First-principles data

rhombohedral SrTiO3 (strontium titanate) (space group R3c) was studied in DD-RSH-CAM, where its calculated band-gap energy equals 4.72 eV. As measured, SrTiO3 (Pm-3m) has a band gap of 3.2 eV (298 K).

Within r²SCAN, InGa5BP7 (space group R3m) is found to have a ΔH_f of -0.35 eV atom⁻¹.